According to detailed balance with unit sticking on RPBE//rev-vdW-DF2, adsorbed CH3CCH on Ni(111) (remark: the same calculation in rev-vdW-DF2 missed its lab check on binding energies) has a log10 of the desorption rate constant in s⁻¹ at 200 °C of -0.1, a log10 of the desorption rate constant in s⁻¹ at 300 °C of 2.9 and a log10 of the desorption rate constant in s⁻¹ at 400 °C of 5.0.
At the r2SCAN+rVV10 level, AlMe3 adsorbed on α-cristobalite SiO2(101) with 4.9 single silanols per nm² (0.61 intact molecules per nm²) (remark: this method missed its lab check) shows an adsorption energy relative to ½ Al2Me6 of -0.58 eV.
At the r2SCAN+rVV10 level, dicobalt hexacarbonyl tert-butylacetylene adsorbed on Si(110), with one H on each top Si atom (0.60 intact molecules per nm²) shows a shortest adsorbate-surface H···H contact (non-bonded) of 2.20 Å.
At the r2SCAN-D4//PBE0-D3(BJ) level, the gas-phase reaction Ru(acac)3 + H2O → Ru(OH)(acac)2 + Hacac (acac: acetylacetonato) (remark: not checked against measurements) shows a heat of reaction at 298 K (ΔH, negative if exothermic) of 142.9 kJ mol⁻¹.
According to optB88-vdW//rev-vdW-DF2, SiHI2 adsorbed on Si-terminated tetragonal MoSi2(112) precovered with 19.4 Mo per nm² (1.24 nm² cell) (remark: the same calculation in rev-vdW-DF2 missed its lab check on clean surfaces; an adsorbed state may be short-lived) has a reaction energy to form it from the gases HI, SiH4 and H2 of -4.78 eV.
At the r2SCAN with half a core hole level, an O atom (neighbours Ga at 1.84 Å (which has 4 O), Ga at 1.93 Å (5 O), In at 2.10 Å (5 O), Zn at 2.30 Å (5 O)) in non-crystalline In–Ga–Zn oxide with [In]:[Ga]:[Zn] = 1:2:1 (quenched structure 1, no defects, broadening of 1 eV, energy axis shifted so the ZnO peak matches experiment) (remark: not checked against measurements; a learned potential made the glass) shows an oxygen K-edge photoabsorption cross section at peak 1 of 2 of 1.08 Mb and an O K-edge XANES peak height (absolute cross section, 2nd of 2 peaks) of 1.26 Mb.
At the PBEsol on HSE06 geometries level, the point defect Fe_Si in 4H-SiC (4H host, spin-2 center with charge -2 at the hexagonal silicon site, roughly Cs symmetric) (remark: sensitive to the k-mesh) shows a spin population summed over all C atoms of 0.61 electrons, a spin population summed over all Fe atoms of 3.10 electrons and a spin population summed over all Si atoms of 0.28 electrons.
According to r2SCAN with half a core hole, an O atom (neighbours Zn at 1.92 Å (which has 4 O), In at 2.18 Å (6 O), In at 2.23 Å (5 O), In at 2.38 Å (3 O); 3.76 Å from the defect) at an O vacancy (charge 0; the missing O was bonded to 2 In and 1 Zn; nearest metals In at 1.7 Å, Zn at 2.0 Å, In at 2.2 Å, In at 3.1 Å and Zn at 3.8 Å) in amorphous indium-zinc oxide (1:1 In:Zn) (broadened by 1 eV, energy scale aligned to the experimental peak of ZnO) (remark: not checked against measurements; a learned potential made the glass) has an oxygen K-edge photoabsorption cross section at peak 1 of 4 of 1.14 Mb, an O K-edge XANES peak height (absolute cross section, 2nd of 4 peaks) of 0.98 Mb, an O K-edge XANES intensity at the top of peak 3 of 4 (as a cross section) of 0.76 Mb and an O K-edge absorption cross section at the 4th of 4 peaks of 0.66 Mb.
At the RPBE on rescaled rev-vdW-DF2 geometries level, substitutional Mo at a site 4.5 Å below the Ti(0001) surface (remark: the same calculation in rev-vdW-DF2 missed its lab check on pure metals; magnetic, but relaxed without spin; run without spin, though it may be magnetic) shows a substitution energy of Mo for Ti relative to bulk Mo and bulk Ti of 0.48 eV.
At the r2SCAN+rVV10 level, the reaction aniline → NHPh* + H* (by N-H scission) on a-InGaZnO4 with an OH site density of 6.9 sites/nm² (supercell area of 1.16 nm²) (remark: this method missed its lab check on barriers; one patch of a glass that a learned potential made; the slab has a lower form) shows an activation barrier from the adsorbed state of 0.56 eV and a TS energy relative to separated reactants of -0.72 eV.
At the rev-vdW-DF2//r2SCAN+rVV10 level, the reaction Si(nPr)Cl3 → SiC3H7* + Cl* + Cl* + Cl* (Si(nPr)Cl3 = trichloro(propyl)silane) on bare Ru(0001) slab (supercell area of 1.01 nm²) (remark: r2SCAN+rVV10 missed its lab check on barriers) shows an activation barrier from the adsorbed state of 0.59 eV and a TS energy relative to separated reactants of -0.24 eV.
According to PBE0-D3(BJ)//ωB97X-D3(BJ), the HfCl3(C2H4)⁻ + Cl dissociation channel of electron attachment to an isolated HfCl4(C2H4) molecule (remark: not checked against measurements) has a thermodynamic threshold (T = 0 K) of 1.67 eV.